DFT results

Task: estimate the r2SCAN+rVV10 result for TaGeOx glass (Ta:Ge = 95:5) (remark: a learned potential made the glass).
Answer: amorphous limit of thermal conductivity (Cahill–Pohl) at 300 K 0.74 W/(m K), high-T Cahill-Watson-Pohl minimum thermal conductivity 0.79 W/(m K), P-wave velocity VP 3.86 km s⁻¹ and shear wave velocity 2.25 km s⁻¹

Task: estimate the r2SCAN with HSE06's shift result for hafnium silicon oxide glass (Si/(Hf+Si) = 0.46) (remark: a learned potential made the glass).
Answer: calculated Eg (Tauc) 5.849 eV and n (λ = 633 nm) 1.796

Q: What does r2SCAN with HSE06's shift give for As–S glass (45 at.% As and 55 at.% S) (remark: a learned potential made the glass)?
A: The n (λ = 1550 nm) is 2.541.

Q: What does r2SCAN with HSE06's shift give for In-Sn-O glass (cation ratio In:Sn = 76:24) (remark: a learned potential made the glass)?
A: The n (λ = 633 nm) is 2.139.

Q: What does HSE06 hybrid DFT give for electrons trapped by the film itself in tungsten-oxygen glass (25 at.% W and 75 at.% O) (mean over sites) (remark: this method failed its lab check; a learned potential made the glass)?
A: The (0/−) level relative to the valence band maximum is 3.38 eV, the (0/−) level's depth below the conduction band minimum is 0.39 eV, the (0/2−) level relative to the valence band maximum is 3.60 eV and the (0/2−) level's depth below the conduction band minimum is 0.17 eV.

Q: What does r2SCAN+rVV10 give for Ta0.75La0.25Ox glass (remark: a learned potential made the glass)?
A: The isochoric specific heat capacity from harmonic phonons at 100 K is 0.133 J/g·K, the isochoric specific heat capacity from harmonic phonons at 150 K is 0.192 J/g·K, the isochoric specific heat capacity from harmonic phonons at 200 K is 0.237 J/g·K, the isochoric specific heat capacity from harmonic phonons at 250 K is 0.271 J/g·K, the isochoric specific heat capacity from harmonic phonons at 300 K is 0.296 J/g·K and the isochoric specific heat capacity from harmonic phonons at 400 K is 0.329 J/g·K.

Q: What does r2SCAN+rVV10 give for titanium tellurium oxide glass (Ti/(Ti+Te) = 0.35) (remark: a learned potential made the glass)?
A: The isochoric specific heat capacity from harmonic phonons at 500 K is 0.508 J/g·K and the isochoric specific heat capacity from harmonic phonons at 600 K is 0.525 J/g·K.

Task: estimate the r2SCAN+rVV10 result for zinc indium tin oxide glass (Zn0.45In0.34Sn0.21O1.38) (remark: a learned potential made the glass).
Answer: average In Born effective charge Z* 3.27 e, average O Born effective charge Z* -2.11 e, average Sn Born effective charge Z* 3.95 e and average Zn Born effective charge Z* 2.15 e

Task: estimate the r2SCAN+rVV10 result for Sn–As–Sb–Se glass (8 at.% Sn, 18 at.% As, 11 at.% Sb and 63 at.% Se) (remark: a learned potential made the glass).
Answer: ε_static 18.2

Task: estimate the r2SCAN+rVV10 result for amorphous Sn38Ga26In20Zn16 oxide (remark: a learned potential made the glass).
Answer: high-frequency dielectric constant 4.19 and ε_static 16.0

Task: estimate the r2SCAN+rVV10 result for amorphous Ge28Si23Se49 (remark: a learned potential made the glass; this method failed its lab check; its conductivities tend to be low).
Answer: thermal conductivity (Allen-Feldman, 600 K) 0.184 W/(m K)

Task: estimate the r2SCAN+rVV10 result for Sn0.42Ga0.38Zn0.2Ox glass (remark: a learned potential made the glass; this method failed its lab check; its conductivities tend to be low).
Answer: thermal conductivity (Allen-Feldman, 100 K) 0.454 W/(m K), thermal conductivity (Allen-Feldman, 150 K) 0.607 W/(m K), thermal conductivity (Allen-Feldman, 200 K) 0.712 W/(m K), thermal conductivity (Allen-Feldman, 250 K) 0.784 W/(m K), thermal conductivity (Allen-Feldman, 400 K) 0.898 W/(m K) and thermal conductivity (Allen-Feldman, 500 K) 0.933 W/(m K)